Computed values

## VPd6Ag (Fm-3m), (100) surface
DFT-r2SCAN results
surface energy: 1.6 J/m²

## tetragonal ordered AgHg0.5Zn0.5Cl2 (I-42m), (103)-oriented surface
DFT-r2SCAN results
remark: perhaps lowered by a distortion
surface energy: 0.0 J/m²